Computed values

## Si2Cl6* dissociation to 2 SiCl3* on the Si termination of NbSi2(10-12), precovered with 13.7 Si per nm², slab cell with a surface area of 1.53 nm²
r2SCAN+rVV10//rev-vdW-DF2 results
remark: the same calculation in rev-vdW-DF2 missed its lab check on clean surfaces' barriers; the layer has a lower arrangement that the search missed; the clean surface's value is doubtful; DFT didn't follow the whole path; it binds differently on the clean surface
transition-state energy relative to that on the clean surface, both referenced to the gas phase: 0.43 eV

## monoclinic (P21/c) Hf0.5Zr0.5O2 with N on 3.12% of the anion sites and compensating vacancies on 1.56% of the O sites, clamped to the polar phase's (111) plane at +2% biaxial strain, in its own lowest orientation, one quasi-random Hf16Zr16O61N2 cell
r2SCAN+rVV10 results
density ρ: 8.191 g/cm³
effective infrared-active mode frequency: 342 cm-1

## sigma-5 (310)[001] symmetric tilt grain boundary in fcc Cu with Y impurity, Cu substitutional site, 1.6 Å off the boundary plane, 1 solute/0.81 nm²
DFT-r2SCAN results
remark: this method missed its lab check
energy of the segregated solute minus that of the solute on a substitutional site in bulk Cu: -1.38 eV

## stepped Ir(100) surface with a single Ti adatom at a close-packed step
transition-state theory on RPBE with r2SCAN+rVV10's prefactor results
remark: the same calculation in r2SCAN+rVV10 missed its lab check on barriers
downhill hop rate across the step edge, per path, 25 °C: 5.3e-12 s⁻¹
downhill hop rate across the step edge, per path, 100 °C: 3.2e-07 s⁻¹
downhill hop rate across the step edge, per path, 250 °C: 0.092 s⁻¹
downhill hop rate across the step edge, per path, 400 °C: 97 s⁻¹

## otherwise H-passivated Si(111) surface, reaction AsH2C(CH3)3(g) → AsHC(CH3)3* + H* (dissociative adsorption) at two neighbouring top atoms (bare Si and bare Si), in-plane supercell area 1.15 nm²
RPBE//r2SCAN+rVV10 results
remark: not checked against measurements
pre-reaction adsorption energy, negative when bound: -0.43 eV
overall reaction energy, from the separated reactants to the product: -1.83 eV

## P-3m1 hexagonal La2O3 (11-20) film, free-standing, 12 cation layers, indices based on a 3.9 × 3.9 × 6.1 Å unit cell, bare surfaces
r2SCAN+rVV10 results
remark: not checked against measurements
cation interlayer distance d_1,2, counted from the surface and averaged over the two sides of the slab: 1.859 angstrom
cation interlayer distance d_2,3, counted from the surface and averaged over the two sides of the slab: 2.013 angstrom
cation interlayer distance d_3,4, counted from the surface and averaged over the two sides of the slab: 1.954 angstrom
cation interlayer distance d_4,5, counted from the surface and averaged over the two sides of the slab: 1.969 angstrom
cation interlayer distance d_5,6, counted from the surface and averaged over the two sides of the slab: 1.959 angstrom
cation interlayer distance d_6,7, counted from the surface and averaged over the two sides of the slab: 1.966 angstrom

## bare NiAl(110), ordered monolayer of the thiol C6H6S (R-SH → RS* + ½ H2, R = phenyl), 3.46 molecules per nm², 2 per cell
rev-vdW-DF2 results
remark: not checked against measurements
monolayer formation energy per molecule from the uncoated substrate and the vapor (negative values favorable): -1.43 eV
reaction energy per unit area relative to the uncoated surface and gas-phase molecules (negative = favorable): -5.0 eV/nm²
work function Φ of the uncoated substrate: 4.91 eV

## β-Si3N4(0001) with 6.0 NH2 and 6.0 NH per nm², band of the bend of CH bonded to two C and Ru (mixed with the wag of CH2 bonded to two C; the 3rd highest in wavenumber of 7 such; 2 modes per cell) at the reacting site after the step Ru(chd)(CO)3 → Ru(chd)(CO)2* + CO (chd = 1,3-cyclohexadiene), 1.5 nm² cell
rev-vdW-DF2 results
remark: such values missed their lab check in r2SCAN+rVV10; the product may have lower forms
ω_harm (intensity-weighted mean): 1117 cm-1

## 4H-SiC in P63mc, No. 186, Sc at the Si position adjacent to P at the Si position, 4H polytype, charge +1, spin 1/2, on the quasi-cubic site of Si and the quasi-cubic site of Si, about C1 symmetry, nucleus: C with 4 Si at 1.88 to 1.90 Å, 2.8 Å from the atom with the most spin
PBEsol on HSE06 geometries results
A_iso(¹³C): 5.33 MHz
anisotropic ¹³C HFC A_aniso (A∥ = A_iso + 2A_aniso): 7.71 MHz
site spin magnetisation (Voronoi-cell integration): 0.070 electrons

## second intermediate state on the reaction path for Ge–O bond rupture by HF in water-solvated Ge(OH)3-OGe(OH)3 (cluster model for GeO2), 6 further explicit waters, etchant at 1 mol/L, associative path; at this point: adduct
ωB97M-V/SMD//B3LYP-D4 results
Ge–O(leaving group) Wiberg bond index: 0.40
IAO atomic charge at the Ge centre: 1.78 e
partial charge on the leaving oxygen from intrinsic atomic orbital analysis: -0.81 e
Wiberg bond index of the newly formed Ge–F bond: 0.52

## carbon-doped c-BN (F-43m) (C on 1.56% of B sites, 1.3×10²¹ C atoms per cm³), neutral dopants in a periodic supercell, lattice constants fixed at the undoped r2SCAN values, 3m site symmetry, without SOC
HSE06 on r2SCAN geometries results
remark: not checked against measurements; one dopant per cell can't show mixed charge states
host-band free-carrier density normalised to the dopant density: 0.00

## the second transition state in the aqueous oxidation of the Ge-Si bond of Ge(SiH3)2(OH)-SiH3 (a cluster model of SiGe) by H2O2 with HF, 3 further explicit waters, etchant at 1 mol/L, its parts already together, multistep oxidation; at this point: Ge-Si breaks
ωB97M-V/SMD//B3LYP-D4 results
Ge–Si(leaving group) Wiberg bond index: 0.61
IAO atomic charge at the Ge centre: 0.11 e
partial charge on the leaving silicon from intrinsic atomic orbital analysis: 0.81 e